DFT results

| Crystal | Space group | Theory | Single-crystal elastic constant C33 [GPa] | Single-crystal elastic constant C44 [GPa] | Polycrystalline Poisson's ratio ν (Hill average) | Polycrystalline longitudinal sound velocity [km s⁻¹] | Polycrystalline transverse sound velocity [km s⁻¹] | Debye temperature Θ<sub>D</sub> from the average sound velocity [K] |
|---|---|---|---|---|---|---|---|---|
| SrCaLa<sub>2</sub>Cu | P4/mmm | PBEsol | 49.21 | 12.77 | 0.329 | 3.212 | 1.623 | 162.9 |